At the MS0 level, CaNiSiGe2 (I4mm) (on the lattice of CaPtSiGe2) shows a D(E) averaged from about 0.2 eV below to about 0.2 eV above EF of 0.374 states/eV per atom.